Computed values

Calculations on an isolated Mo adatom on Co(0001) under 1.5% biaxial tensile strain with RPBE (remark: functionals disagree on its spin) yield a nearest Co neighbor distance in the transition-state geometry of the most favorable hop of 2.20 Å, an adatom height at the transition state of the easiest hop, relative to the clean surface's outermost atom of 1.65 Å, an atoms-in-molecules (AIM) charge at the saddle point of the minimum-barrier hop of 0.34 e and a size of the adatom's Hirshfeld spin moment at the activated state of the easiest hop of 1.16 μB. With DFT-PBEsol, we obtain for a single Ru adatom on one layer of pseudomorphic Co on Cu(111) (remark: the added element's arrangement is assumed) a nearest Co neighbor distance in the transition-state geometry of the most favorable hop of 2.25 Å, an adatom height at the transition state of the easiest hop, relative to the clean surface's outermost atom of 1.63 Å, an atoms-in-molecules (AIM) charge at the saddle point of the minimum-barrier hop of -0.08 e and a size of the adatom's Hirshfeld spin moment at the activated state of the easiest hop of 1.96 μB.